{"compound": "YAuTe2", "space_group": "P3m1", "method": "DFT-r2SCAN", "modulus of elasticity in shear [GPa]": 15, "Young's modulus E [GPa]": 42}